Computed values

gas-phase CrO2(NH2)⁺ production via e⁻ + CrO2(NH2)2 → CrO2(NH2)⁺ + NH2 + 2e⁻
functional: CCSD(T)//ωB97X-D3(BJ)
remark: not checked against measurements; some of this molecule's thresholds have a large triples correction; a structure keeps a stray imaginary mode
Eth (thermochemical, 0 K): 12.18 eV